Simulation summary

Formula & Symmetry & System & Theory & Remark & Result \\
\hline
beta-Ga2O3 & C2/m & As on O's site, threefold (two tetrahedral Ga neighbors) O site, charge +1 & HSE06 (partly with r2SCAN force constants) + T-matrix & not checked against measurements; the defect's scattering is probably a little low; a charged defect's resonance can depend on the cell's size & lowest resonance frequency in phonon scattering from the phase shifts, including broad resonances 2.0 THz \\
2-atom In nanocluster on Mo(110) with O occupying threefold hollows in a (2×1) superstructure at 50% of a monolayer & - & lowest-energy geometry found, no chemical reaction with the support & r2SCAN+rVV10 & this method missed its lab check & −E_form per atom of the adsorbed cluster, relative to isolated adatoms (positive = stable) 0.09 eV; binding energy of one atom to the rest of the adsorbed cluster, relative to an isolated adatom (positive if bound) 0.18 eV; energy released per atom on forming the adsorbed cluster from free gas-phase atoms (positive if exothermic) 2.82 eV \\
zinc blende AlN with Sr on 8.33% of the cation sites and Ge on 8.33% of the cation sites & - & stress-free, one quasi-random Al40Sr4Ge4N48 cell & r2SCAN+rVV10 & - & effective coordination number of Al 3.9; average length of bonds to Al 1.900 Å; effective coordination number of Ge 3.9; average length of bonds to Ge 1.891 Å; effective coordination number of Sr 4.0; average length of bonds to Sr 2.351 Å \\
platinum dialuminide & Fm-3m & S trapped at a vacancy of Al, S coordinated by 4 Pt and 6 Al, vacancy formation energy included, S referenced to S2 gas and removed Al to elemental Al & r²SCAN & not checked against measurements & solution energy without ZPE correction 0.94 eV; solution energy E_sol including zero-point energy 0.95 eV \\
HfSiO4 & I41/amd & B on Si's site next to Y on Hf's site, charge 0, Cs symmetry, local vibrational mode: the highest of 3 & PBEsol at r2SCAN's lattice & its lab check passed, but had no case like this & ν_harm 1204 cm-1 \\
amorphous Ga-Zn oxide (Ga:Zn = 2:1) & - & Ga atom (bonded to 4 O; 2.67 Å from the defect) at an O vacancy (charge +2; the missing O was bonded to 3 Ga; nearest metals Ga at 2.3 Å, Ga at 2.4 Å, Ga at 2.7 Å, Zn at 2.9 Å and Ga at 3.1 Å) & HSE06 on r2SCAN geometries & such values missed their lab check; a learned potential made the glass; includes a lasting rearrangement of the glass & gallium-71 quadrupolar coupling C_Q -21.4 MHz \\
reaction AlH2(N(CH3)2)* → AlH(N(CH3)2)* + H* on Al/Cu-terminated θ-CuAl2(101) & - & - & harmonic transition-state theory on RPBE//rev-vdW-DF2 & - & log10 of the rate constant of the forward reaction in s⁻¹ at 200 °C 9.9; log10 of the rate constant of the forward reaction in s⁻¹ at 300 °C 10.5; log10 of the rate constant of the forward reaction in s⁻¹ at 400 °C 10.9; log10 of the reverse reaction rate per site in s⁻¹ at unit coverages and 300 °C 9.8; log10 γ at 300 °C, γ = reaction probability per gas-surface collision 0.0 \\
gaseous Ti(NMe2)2(OH) & - & name: bis(dimethylamido)(hydroxo)titanium & ωB97M-V//ωB97X-D3(BJ) & a ground state's spin is unsure; spin-contaminated & contribution from outside the free atoms' occupied shells to the extra electron's orbital in the optimised anion 4 % \\
amorphous InGaO_x (In/Ga = 2/1) & - & Ga atom (bonded to 4 O; 3.05 Å from the defect) at interstitial H (charge -1; as H on metal; nearest metals In at 1.9 Å, In at 2.3 Å, Ga at 3.0 Å, Ga at 3.1 Å and In at 3.2 Å) & r²SCAN & not checked against measurements; a learned potential made the glass; usually not the lowest form at this charge; without the cell's charged background, about 0.2 eV higher per unit of positive charge; with the core hole its sign may differ & initial-state Ga 1s core-level shift (CLS) from the mean Ga binding energy in the defect-free film 0.14 eV; initial-state ΔBE(Ga 1s) vs. the same atom without the defect -0.10 eV \\
gaseous GaHI & - & name: hydridoiodogallium & G0W0@ωB97X-D3(BJ)//ωB97X-D3(BJ) & not checked against measurements & binding energy of occupied level 1, counted from the highest, with levels of like energy grouped 8.2 eV; binding energy of occupied level 2, counted from the highest, with levels of like energy grouped 9.9 eV; binding energy of occupied level 3, counted from the highest, with levels of like energy grouped 10.1 eV; binding energy of occupied level 4, counted from the highest, with levels of like energy grouped 10.9 eV; binding energy of occupied level 5, counted from the highest, with levels of like energy grouped 11.6 eV; binding energy of occupied level 6, counted from the highest, with levels of like energy grouped 14.2 eV \\
hydroxylated α-Al2O3(0001), with 15.3 bridging OH per nm² & - & surface O atom (bonded to H and 2 Al, and to Al of the adsorbate; donating an H bond to O; 0.1 Å above the adsorbate-free surface's top heavy atom) beside the adsorbed product of the step O-AlEt2* + H2O2 → O-AlEt(OEt)* + H2O (earlier: AlEt3 monomer binds at O-H and loses Et as C2H6), coverage 0.73 per nm² & r2SCAN ΔSCF on r2SCAN+rVV10 geometries & its lab check passed, but had no case like this; the product may have lower forms & BE(O 1s) relative to E_vac of the surface prior to adsorption (single-line experimental calibration) 536.19 eV; ΔBE(O 1s) vs. the substrate peak 1.95 eV; initial-state part of BE(O 1s) − BE(substrate O 1s) 1.39 eV; final-state term of ΔE_B(O 1s) relative to the substrate peak 0.56 eV \\
I* on W-precovered, Si-terminated tetragonal WSi2(112) (18.5 W/nm²) & - & supercell area of 1.24 nm² & rev-vdW-DF2 & this method missed its lab check on clean surfaces; the layer is metastable & E_ads (negative if bound) -4.41 eV; E_ads − E_ads(clean surface), positive if weaker -1.66 eV \\
c-indium(III) oxide & - & nearest-neighbor Mg_In–Mo_In pair, most favourable atomic arrangement for each defect charge & HSE06 & the supercell may bias an open shell's anisotropy; not checked against measurements & ΔE^f (q = +1, E_F = E_v, hydrostatic, ΔV/V_0 = -1.5%) -131 meV; ΔE^f (q = +1, E_F = E_v, hydrostatic, ΔV/V_0 = +1.5%) 119 meV; ΔE_f at -2% biaxial strain in the (001) plane, lowest-energy defect orientation, q = +1, E_F = E_VBM -193 meV; ΔE_f at +2% biaxial strain in the (001) plane, lowest-energy defect orientation, q = +1, E_F = E_VBM 127 meV; change in defect formation energy at -1% strain under uniaxial stress along [110] for charge state +1, most favorable orientation, Fermi level at the VBM -35 meV; change in defect formation energy at +1% strain under uniaxial stress along [110] for charge state +1, most favorable orientation, Fermi level at the VBM 8 meV \\
short-circuited Al(001)/BaTiO3(001)/Al(001) capacitor with a tetragonal P4mm film & - & 17 cation planes thick, ending in BaO, fcc Al strained to fit the film, started as one domain, polarity named as it started & r2SCAN+rVV10 & not checked against measurements; the film split into two opposed domains, so its polarization and field are only means; an electrode reconstructed; sensitive to spin; carriers spilled into the film in r2SCAN+rVV10, so barriers and fields reflect a pinned band edge, not the interface; rough, as the potential in the film isn't linear & D (mid-film) 8.8 μC/cm² \\
3C-silicon carbide & F-43m & Ga_C, q = +1, 2 unpaired spins, without phonon-carrier scattering & HSE06 (partly with r2SCAN force constants) + T-matrix and Boltzmann transport & the same calculation in r2SCAN missed its lab check on dopants that give free carriers; the defect's scattering is probably a little low; leaves out scattering by the defect's spin or reorientation; may not be converged in the phonon mesh; rough, as it's largely extrapolated to long waves; rough, as its electronic state depends on the k-points & κ_lat(300 K) at a defect concentration of 1×10²¹ cm⁻³ 60.4 W/(m K) \\
gallium aluminum arsenide (Ga7AlAs8) & F-43m & Pd_Al, ordered alloy, under the most favorable growth conditions for the defect, Δμ_Pd = -0.75 eV and Δμ_Al = -1.11 eV relative to the elemental phases & r2SCAN with HSE06 band edges & not checked against measurements & E_f(q = 0, E_F = E_VBM) 2.05 eV; E_f(q = -1, E_F = E_VBM) 2.75 eV; defect formation enthalpy with the Fermi energy at midgap 2.00 eV \\